First-principles data

iodine transfer from adsorbed CH3I to the Si-terminated (10-11) surface of hexagonal MoSi2 to form adsorbed CH3 by harmonic transition-state theory on RPBE//rev-vdW-DF2 (remark: the surface itself rearranges) => log10 of the backward rate constant in s⁻¹ (300 °C, per site at unit coverages) -7.1
the reaction Mo((CH3)3CN)2Cl* → Mo((CH3)3CN)2* + Cl* on Mo(110) by harmonic transition-state theory on optB88-vdW//rev-vdW-DF2 (remark: the same calculation in rev-vdW-DF2 missed its lab check on barriers; a ligand is bound by another atom than usual; the barrier may be too low, as DFT didn't follow the whole path) => log10 of the backward rate constant in s⁻¹ (300 °C, per site at unit coverages) 2.7